{"compound": "Nb4C3N", "space_group": "Fmm2", "method": "RPA@r²SCAN", "energy of mixing from NbN and NbC in the P-6m2 structure [meV/atom]": -13.71}